With r2SCAN, we obtain for an In atom (bonded to 5 O and 1 H; to 6 O without the defect; 1.95 Å from the defect) at an O vacancy holding two H (charge +2; as one H on metal and a hydroxyl; the missing O was bonded to 2 In and 1 Zn; nearest metals In at 2.1 Å, In at 2.1 Å, Zn at 2.6 Å, Zn at 3.6 Å and Zn at 3.6 Å) in underdense amorphous InGaZnO4 of density 5.53 g/cm³ (remark: such values missed their lab check, which had only other elements; a learned potential made the glass) a C_Q(¹¹⁵In) of -110 MHz and an asymmetry parameter of the nuclear quadrupole interaction of 0.85.